First-principles data

1. In<sub>4</sub>ZnMgO<sub>8</sub> (space group R3m, #160), Cd<sub>In</sub> (4-fold site), 25% Cd: r2SCAN lattice constant a 6.388 Å, lattice constant c 15.22 Å, mean distance from the doped site to its 4 nearest neighbours 2.146 Å, change in volume per atom 1.559 %
2. TiS<sub>2</sub> (space group P-3m1, #164), Cu<sub>Ti</sub>, 1 in 9: rVV10 lattice constant a 3.443 Å, lattice constant c 5.650 Å, mean distance from the doped site to its 6 nearest neighbours 2.444 Å, change in volume per atom -1.087 %
3. Co2FeSi (space group Fm-3m), Pt substituting for Fe, 12.5% Pt: r2SCAN lattice constant a 5.623 Å, mean distance from the doped site to its 8 nearest neighbours 2.502 Å, change in volume per atom 1.229 %
4. B2 PdCu (space group Pm-3m), Ag substituting for Pd, 1 in 16: r2SCAN lattice constant a 2.984 Å, mean distance from the doped site to its 8 nearest neighbours 2.611 Å, change in volume per atom 0.432 %
5. Pd<sub>2</sub>SbTe<sub>3</sub> (space group P-3, #147), Bi<sub>Sb</sub>, 1 in 6: r2SCAN lattice constant a 8.140 Å, lattice constant c 5.181 Å, mean distance from the doped site to its 3 nearest neighbours 2.832 Å, change in volume per atom 0.623 %
6. Cs<sub>2</sub>SCl<sub>4</sub>Br<sub>2</sub> (space group I4/mmm, #139), I<sub>Br</sub>, 1 in 8: r2SCAN lattice constant a 7.580 Å, lattice constant c 10.11 Å, mean distance from the doped site to its nearest neighbour 2.684 Å, change in volume per atom 1.129 %
7. In<sub>3</sub>TiZr<sub>4</sub> (space group I4/mmm, #139): r2SCAN lattice constant a 4.375 Å, lattice constant c 17.98 Å, density 7.306 g/cm³, mean distance to the nearest neighbour 3.091 Å, shortest distance between two atoms 3.090 Å
8. HfAgZn14 (space group Amm2): PBEsol lattice constant a 8.413 Å, lattice constant b 6.246 Å, lattice constant c 9.082 Å